DFT results

Calculations on the noncentrosymmetric orthorhombic Pca2₁ polymorph of ZrO2 ((101) film, ε_biax = +1%, homogeneous ferroelectric switching with a tetragonal intermediate structure) with DFT (r2SCAN) (remark: the same calculation in r2SCAN+rVV10 missed its lab check; real films switch at far lower fields) yield an intrinsic E_c from the steepest slope of the path (forward) of 9.9 MV/cm and an E_c (intrinsic, max. path slope, backward) of 9.8 MV/cm.